1. La2ScRh4Ge3 (C222), As-for-Ge substitution (5-fold site), substituted fraction x = 1/9: HSE06 hybrid DFT ΔE_sub -0.42 eV
2. A15 Ta3Au, Fe-for-Ta substitution, substituted fraction x = 1/24: HSE06 hybrid DFT (remark: doubtful) ΔE_sub 0.33 eV
3. Pd3Cu3In2 (Pmmm), Sn substituting for In, 1 in 8: HSE06 hybrid DFT ΔE_sub 0.19 eV
4. Rh3Al (I4/mmm), Ge-for-Al substitution, substituted fraction x = 1/8: optPBE-vdW (remark: doubtful: it includes the strain energy of another functional's geometry) ΔE_sub 1.12 eV
5. Zn8S4Se3Te (P3m1), Sb-for-S substitution (site 3 of 4), substituted fraction x = 1/12: r2SCAN meta-GGA ΔE_sub 3.06 eV
6. Pt2SSeTe2 (P-3m1), Br-for-S substitution, substituted fraction x = 1/6: rev-vdW-DF2 ΔE_sub 0.41 eV
7. Pt3In7 (Im-3m), Bi-for-In substitution (4-fold site), substituted fraction x = 1/28: r2SCAN meta-GGA ΔE_sub 1.00 eV
8. MgCd2Sn3O6 (P1), In substituting for Cd (site 1 of 2), 1 in 4: r²SCAN+rVV10 (remark: doubtful: it includes the strain energy of another functional's geometry) ΔE_sub 0.66 eV
9. Mg3BN3 (P63/mmc), As-for-Mg substitution (4-fold site), substituted fraction x = 1/18: SevenNet-0 (machine-learned potential) ΔE_sub 2.69 eV
10. CaPb4S5 (I4/m), Sb-for-Pb substitution, substituted fraction x = 1/12: DFT-LDA ΔE_sub 1.48 eV
11. Pd4NiAlP (P4/mmm), Cu-for-Pd substitution, substituted fraction x = 1/16: MACE-MPA-0 (machine-learned potential) ΔE_sub 0.75 eV
12. CuPS3 (P42/mnm), Te-for-S substitution (2-fold site), substituted fraction x = 1/24: HSE06 hybrid DFT ΔE_sub 0.78 eV
13. AuAg4Ga (Amm2), Ge-for-Ga substitution, substituted fraction x = 1/6: PET-MAD-S 1.6 (machine-learned potential) ΔE_sub 0.53 eV
14. Sr2CuO2Cl2 (I4/mmm), I-for-Cl substitution, substituted fraction x = 1/10: rev-vdW-DF2 (remark: doubtful: it includes the strain energy of another functional's geometry) ΔE_sub 1.63 eV
15. CaAlSi (I41md), Ga-for-Si substitution, substituted fraction x = 1/10: SevenNet-0 (machine-learned potential) ΔE_sub 0.09 eV
16. YInO3 (P63cm), Tl-for-In substitution, substituted fraction x = 1/6: r2SCAN meta-GGA ΔE_sub 2.66 eV